{"compound": "wurtzite AlN co-doped with Ca (8.33% of cation sites) and Ti (8.33% of cation sites)", "system": "(0001)-oriented film at -1% biaxial strain, single Al40Ca4Ti4N48 special quasirandom structure", "method": "r2SCAN+rVV10", "effective coordination number of Al": 3.9, "d_mean(Al), bond length [Å]": 1.888, "effective coordination number of Ca": 4.0, "d_mean(Ca), bond length [Å]": 2.229, "effective coordination number of Ti": 4.0, "d_mean(Ti), bond length [Å]": 1.930}